Compound, Symmetry, Functional, Hyperbolic bandwidth [eV], avg. Im ε_inter for λ from 800 to 2500 nm
tetragonal BaMg9Zn2, I4_1/amd, DFT (r2SCAN), 0.00, 70